With mBJ, we obtain for MoZnN<sub>2</sub> (P6<sub>3</sub>mc) a calculated minimum direct gap minus fundamental gap with the modified Becke–Johnson potential of 1.21 eV. With mBJ, we obtain for TiCu<sub>2</sub>Te<sub>3</sub> (C2/m) a calculated minimum direct gap minus fundamental gap with the modified Becke–Johnson potential of 0.12 eV.